Task: estimate the B2GP-PLYP-D3(BJ)//ωB97X-D3(BJ) result for gaseous SbI2 (name: antimony diiodide) (remark: not checked against measurements; a ground state's spin is unsure; probably a little low, as the bonds to iodine come out too short).
Answer: vertical photodetachment energy of the anion 3.34 eV